compound  symmetry  system  method  remark  surface energy σ [J/m2]
(10$\bar{1}$0)-oriented trigonal BaLa$_{2}$Se$_{3}$ surface  P$\bar{3}$m1  3.8 Å thin film  AM05  doubtful: it includes the strain energy of another functional's geometry  1.06
AuSn5P4  I4/mmm  (110) surface, 11.1 Å film  BEEF-vdW  doubtful: it includes the strain energy of another functional's geometry  0.38
(100)-oriented orthorhombic BiCaLi surface  Pnma  3.8 Å thin film  DFT-PBEsol  -  0.61
MgNi2As  Cmcm  (010) surface, 14.4 Å film  DFT-PBEsol  -  1.25
(010)-oriented monoclinic AsIn$_{5}$NP$_{3}$ surface  Cm  4.0 Å thin film  PET-OMAD-S+D3(BJ) (machine-learned potential)  -  0.79
(11$\bar{2}$0)-oriented rhombohedral ordered ScAs$_{0.5}$Sb$_{0.5}$ surface  R$\bar{3}$m  5.9 Å thin film  DFT-HSE06  doubtful: it includes the strain energy of another functional's geometry  1.35
(110)-oriented monoclinic Te$_{4}$Tl$_{4}$Zr surface  C2/m  8.1 Å thin film  DFT-r2SCAN  -  0.31
Li4SrBi2  R-3m  (10-10) surface, 6.9 Å film  DFT-HSE06  doubtful: it includes the strain energy of another functional's geometry  0.75
MgCuZn2Se4  I-42m  (100) surface, 5.6 Å film  DFT-HSE06  doubtful: it includes the strain energy of another functional's geometry  0.85
(100)-oriented O'3-sodium nickel dioxide surface  -  7.5 Å thin film  PET-OMat-S (machine-learned potential)  -  1.07
(100)-oriented orthorhombic La$_{5}$NiTe$_{2}$ surface  Pbam  4.0 Å thin film  DFT-HSE06  doubtful: it includes the strain energy of another functional's geometry  0.64
Ge4S2SeTe  P21/m  (010) surface, 5.9 Å film  DFT-PBEsol  -  0.39
(311)-oriented cubic RhSr$_{2}$ surface  Fm$\bar{3}$m  10.9 Å thin film  HISS  doubtful: it includes the strain energy of another functional's geometry  0.45
(100)-oriented tetragonal InLaO surface  P4/nmm  8.1 Å thin film  DFT-HSE06  doubtful: it includes the strain energy of another functional's geometry  0.68
(10$\bar{1}$0)-oriented trigonal Co$_{2}$IrTi$_{3}$ surface  P$\bar{3}$m1  7.3 Å thin film  BEEF-vdW  doubtful: it includes the strain energy of another functional's geometry  2.21
(100)-oriented tetragonal BaSb$_{2}$Zn$_{2}$ surface  P4/nmm  10.1 Å thin film  DFT-r2SCAN  -  0.42
(100)-oriented orthorhombic titanium monosilicide surface  Cmmm  16.2 Å thin film  rVV10  -  1.71
(11$\bar{2}$0)-oriented hexagonal InScZn surface  P6$_{3}$mc  6.7 Å thin film  DFT-PBEsol  -  1.40
Ti3Ag  P4/nmm  (100) surface, 4.3 Å film  DFT-r2SCAN  doubtful: the cell's symmetry or starting geometry may have kept it from a lower structure  1.89
(001)-oriented tetragonal CN$_{4}$Sc$_{5}$ surface  I4/m  9.0 Å thin film  TM  doubtful: it includes the strain energy of another functional's geometry  1.52
(100)-oriented orthorhombic FH$_{2}$K$_{3}$ surface  Immm  3.9 Å thin film  DFT-r2SCAN  -  0.26
(110)-oriented tetragonal Al$_{3}$Fe$_{4}$Si surface  P4/mmm  9.9 Å thin film  DFT (LDA)  doubtful: it includes the strain energy of another functional's geometry  2.68
(110)-oriented tetragonal Fe$_{4}$MnNi$_{5}$ surface  P4/m  11.7 Å thin film  MEAM (force field)  -  2.20
(110)-oriented tetragonal FePt$_{5}$Zn$_{4}$ surface  P4/mmm  6.0 Å thin film  SevenNet-l3i5 (machine-learned potential)  -  1.52